Computed values

Q: What does r2SCAN give for C15 ZrMo2 [Fd-3m]?
A: The r2SCAN-calculated adsorption energy E$_{ads}$ for NH$_{3}$ is -1.28 eV.